Computed values

Q: What does r2SCAN give for a neutral N-site vacancy in Al7BN8 (space group Cm) (Wyck. 4b, frac. coords. 0.07 0.27 0.52, N-rich environment)?
A: The formation energy is 5.07 eV.

Q: What does r2SCAN+rVV10 give for a neutral Mn-site vacancy in Rb2MnS2 (space group Ibam) (in the manganese-rich limit)?
A: The formation energy is 3.32 eV.

Q: What does r2SCAN give for a neutral W-site vacancy in Ba2WO3F4 (space group Cc) (in the tungsten-rich limit)?
A: The formation energy is 13.54 eV.

Q: What does r2SCAN+rVV10 give for a neutral Pb-site vacancy in rock-salt lead selenide (space group Fm-3m) (in the lead-rich limit)?
A: The formation energy is 1.99 eV.

Task: estimate the r2SCAN result for a neutral Mg-site vacancy in MgPdGa (space group P-62m) (in the magnesium-rich limit).
Answer: formation energy 1.77 eV

Q: What does r2SCAN give for a neutral Al vacancy in Ni3Sn-type La3Al (space group P63/mmc) (Al-rich)?
A: The formation energy is 2.61 eV.

Task: estimate the r2SCAN+U result for a neutral Fe-site vacancy in normal spinel zinc ferrite (in the iron-rich limit).
Answer: formation energy 6.71 eV

Task: estimate the r2SCAN result for a neutral Zn-site vacancy in gamma-zinc phosphate (space group P21/c) (Wyckoff position 4e at (0.04, 0.14, 0.62), Zn-rich limit).
Answer: formation energy 6.80 eV

Q: What does r2SCAN give for a neutral O-site vacancy in Ca2BiO2(AsO4) (space group Cmc21) (Wyck. 8b, frac. coords. 0.16 0.24 0.34, O-rich environment)?
A: The formation energy is 3.00 eV.

Task: estimate the r2SCAN result for a neutral Ti-site vacancy in titanium phosphide (space group P63/mmc) (in the titanium-rich limit).
Answer: formation energy 3.58 eV

Q: What does r2SCAN give for a neutral Ti-site vacancy in Ba8ZrTi7O24 (space group I4mm) (Wyck. 4b, frac. coords. 0 0.5 0.38, Ti-rich environment)?
A: The formation energy is 13.22 eV.

Q: What does r2SCAN+rVV10 give for a neutral Ag-site vacancy in Tl7Ag36Te22 (space group Fm-3m) (Wyckoff site 96k, x = 0.13, y = 0.13, z = 0.26, silver-rich growth)?
A: The formation energy is 0.50 eV.

Task: estimate the r2SCAN result for a neutral Ag-site vacancy in Ag6SiO4(SeO4) (space group I41/amd) (Wyckoff position 8e at (0, 0.25, 0.11), Ag-rich limit).
Answer: formation energy 0.74 eV

Q: What does r2SCAN give for a neutral Mg-site vacancy in CaMg3(CO3)4 (space group R32) (in the magnesium-rich limit)?
A: The formation energy is 9.85 eV.

Task: estimate the r2SCAN+rVV10 result for a neutral N-site vacancy in uranium nitride bromide (space group P4/nmm) (in the nitrogen-rich limit).
Answer: formation energy 3.67 eV

Q: What does r2SCAN give for a neutral N vacancy in Ca7Ge2NbN9 (space group P21/m) (site 2e at 0.23 0.25 0.74, N-rich)?
A: The formation energy is 2.04 eV.

Q: What does r2SCAN+rVV10 give for a neutral Ga-site vacancy in Ca2PdGa (space group R3m) (in the gallium-rich limit)?
A: The formation energy is 1.42 eV.

Q: What does r2SCAN give for a neutral Cu vacancy in YCu2Si2 (space group I4/mmm) (Cu-rich)?
A: The formation energy is 1.28 eV.

Q: What does r2SCAN give for a neutral Cr-site vacancy in Zr2Cr4Si5 (space group Ibam) (Wyckoff position 8g (0, 0.31, 0.25), Cr-rich limit)?
A: The formation energy is 1.66 eV.

Q: What does r2SCAN give for a neutral O-site vacancy in neodymium oxyhydride (space group P4/nmm) (in the oxygen-rich limit)?
A: The formation energy is 6.70 eV.

Q: What does r2SCAN give for a neutral Rb-site vacancy in rubidium neodymium tetraphosphate (space group C2/c) (in the rubidium-rich limit)?
A: The formation energy is 6.14 eV.

Q: What does r2SCAN+rVV10 give for a neutral Se-site vacancy in W2Se3S (space group P-6m2) (Wyckoff position 2g (0, 0, 0.19), Se-rich limit)?
A: The formation energy is 2.93 eV.

Task: estimate the r2SCAN result for a neutral F-site vacancy in YIrF6 (space group R-3) (in the fluorine-rich limit).
Answer: formation energy 4.98 eV

Task: estimate the r2SCAN result for a neutral Ir-site vacancy in IrAl3 (space group P63/mmc) (in the iridium-rich limit).
Answer: formation energy 3.57 eV

Q: What does r2SCAN+U give for a neutral O vacancy in CaMn(CO3)2 (space group R-3) (O-rich)?
A: The formation energy is 4.99 eV.

Q: What does r2SCAN give for a neutral Zr-site vacancy in Zr5AlPb2 (space group I4/mcm) (Wyck. 4b, frac. coords. 0 0.5 0.25, Zr-rich environment)?
A: The formation energy is 1.71 eV.

Task: estimate the r2SCAN result for a neutral Ge vacancy in La4Mg7Ge6 (space group C2/m) (site 4i at 0.35 0 0.47, Ge-rich).
Answer: formation energy 2.59 eV

Q: What does r2SCAN give for a neutral O-site vacancy in Ba2IrO4 (space group I4/mmm) (Wyckoff position 4c at (0, 0.5, 0), O-rich limit)?
A: The formation energy is 3.23 eV.

Q: What does r2SCAN give for a neutral Mo-site vacancy in MoFe4Al3 (space group P4/mmm) (in the molybdenum-rich limit) (remark: ends as Fe on Mo's site beside a vacancy of Fe)?
A: The formation energy is 1.28 eV.

Task: estimate the r2SCAN result for a neutral Ge-site vacancy in orthorhombic magnesium germanium nitride (space group Pna21) (in the germanium-rich limit).
Answer: formation energy 7.82 eV

Q: What does r2SCAN give for a neutral Al vacancy in Ta3Al2C (space group P4132) (Al-rich)?
A: The formation energy is 2.48 eV.

Task: estimate the r2SCAN result for a neutral Al vacancy in D022 TiAl3 (space group I4/mmm) (site 2b at 0 0 0.5, Al-rich).
Answer: formation energy 2.56 eV